DFT results

CaMgSbH (P4/nmm, #129), on the lattice of CaMgBiH by HSE → average nearest-neighbor distance 2.654 Å, mean bond length between the Sb site and its 4 nearest neighbours 2.869 Å
HfTiB4 (Immm) by BEEF-vdW → average DOS within approximately ±0.2 eV of the Fermi level 0.132 states/eV per atom
Pt$_3$Ag (I4/mmm, #139) by GGA-PBEsol → electrical resistivity at 300 K 18 μΩ·cm
CoGe2 (Pnnm), on the lattice of IrGe2 by HSE12s → net magnetic moment μ 0.3 Bohr magnetons per atom